Simulation summary

CSn3 in Pmmn
functional: rSCAN
electronic DOS in a window of about ±0.4 eV centered on the Fermi energy: 0.350 states/eV per atom

Mo8VNbSi6 in C2, neutral niobium-on-molybdenum antisite defect (Nb_Mo), 32-atom supercell, referenced to the pure elements
functional: optB86b-vdW
remark: doubtful: it includes the strain energy of another functional's geometry
formation energy: -0.38 eV

Cs2TaBr6 in Fm-3m, (110) surface, 3.8 Å film
functional: r²SCAN
computed E_gap: 0.00 eV

B3PAsSb in Cm, (010) surface, 8.5 Å film
functional: HISS+SOC
computed E_gap: 1.60 eV